When H interstitial in amorphous In-Sn-Zn-O (In:Sn:Zn = 4:1:1) (q = -1, d(H–Sn) = 1.82 Å, d(H–In) = 1.99 Å, d_min(H···O) = 2.44 Å) is calculated with r²SCAN (remark: a learned potential made the glass; this method's wavenumbers just missed their lab check), the maximum harmonic vibrational wavenumber of H is 1633 1/cm and the Bader atomic charge of H is -0.44 e.